| Compound | Symmetry | Case | Functional | Calculated bandgap [eV] |
|---|---|---|---|---|
| RbNa2H3 | Immm | (010) surface, 9.5 Å film | r2SCAN meta-GGA | 3.75 |